Simulation summary

cubic cobalt monosilicide (110) on top of rhombohedral BiAlO3(11-20) by r2SCAN+rVV10 with HSE06 band edges (remark: this method failed a lab check: a barrier's change between two metals on one substrate) → hole Schottky barrier 2.85 eV
a-AlBO3 on top of gallium nitride by dielectric-dependent PBE0 (remark: a learned potential made the glass) → computed forbidden gap width of the dielectric 8.482 eV
hexagonal tungsten carbide (10-10) on top of γ-AgI(100) by r2SCAN+rVV10 with HSE06 band edges (remark: this method failed a lab check: a barrier's change between two metals on one substrate) → electron Schottky barrier 1.35 eV, hole Schottky barrier 0.93 eV
interface of bismuth scandate with LaAl0.25Sc0.75O3 (substrate: GdScO3(001)) by a dielectric-dependent hybrid + SOC (remark: this method failed a lab check: barrier for electrons) → conduction band discontinuity ΔEc (positive if higher in LaAl0.25Sc0.75O3) 1.820 eV
film of cubic zirconia(110) on trigonal lithium hexafluorozirconate (10-10) by r2SCAN+rVV10 → work of separation 0.99 J/m^2, shortest interfacial contact distance 1.88 Å, interface dipole Δ -0.14 eV
Cmcm NiB(010) on I-42d AgGaS2(101) by r2SCAN+rVV10 with HSE06 band edges (remark: this method failed a lab check: a barrier's change between two metals on one substrate) → electron Schottky barrier 1.34 eV, hole Schottky barrier 0.93 eV
interface between lithium(110) and PtCoO2(11−20) by r2SCAN+rVV10 → interfacial separation 0.99 Å
tetragonal copper gallium telluride (110)/chalcopyrite copper aluminum ditelluride (110) by r2SCAN+rVV10 → valence band discontinuity ΔEv (positive if higher in CuGaTe2) 0.22 eV
vertical germanium diiodide/tin monosulfide heterostructure of monolayers by r2SCAN+rVV10 with HSE06 band edges → conduction band discontinuity ΔEc (positive if higher in GeI2) -0.651 eV
film of rhombohedral strontium nitride iodide (10-11) on trigonal selenium(10-10) by r2SCAN+rVV10 → work of separation 0.52 J/m^2, shortest interfacial contact distance 1.79 Å, interface dipole Δ -0.31 eV
Al0.75Ga0.25As0.5625Sb0.4375/InAs0.1875P0.8125 on InP(001) by HSE06 + SOC → conduction band discontinuity ΔEc (positive if higher in InAs0.1875P0.8125) -0.729 eV, valence band discontinuity ΔEv (positive if higher in Al0.75Ga0.25As0.5625Sb0.4375) 0.352 eV, computed band gap Eg of Al0.75Ga0.25As0.5625Sb0.4375 1.544 eV, computed band gap Eg of InAs0.1875P0.8125 1.166 eV
film of hexagonal Sc5Ge3(10-10) on tetragonal tin(100) by r2SCAN+rVV10 → work of separation 2.09 J/m^2, shortest interfacial contact distance 2.93 Å, contact potential difference Φ(Sc5Ge3) − Φ(Sn) -0.94 eV
indium monoselenide (0001) [P63/mmc]/trigonal tellurium(10-10) by r2SCAN+rVV10 with HSE06 band edges → valence band discontinuity ΔEv (positive if higher in InSe) -0.96 eV, conduction band discontinuity ΔEc (positive if higher in InSe) -0.25 eV
interface between HfMo2 and 6H-SiC(000-1) by r²SCAN → interfacial energy γ 0.57 J/m^2
film of hexagonal aluminum nitride (11-20) on bcc niobium(100) by r2SCAN+rVV10 (remark: an idealized interface; this method failed its lab check) → frozen-ion inverse interfacial capacitance -1.3 m²/F, interface contribution to EOT (frozen ions) -0.4 Å
interface of strontium hafnate with LaSc0.75Y0.25O3 (substrate: KTaO3(001)) by a dielectric-dependent hybrid + SOC (remark: this method failed a lab check: barrier for electrons) → conduction band discontinuity ΔEc (positive if higher in LaSc0.75Y0.25O3) 0.574 eV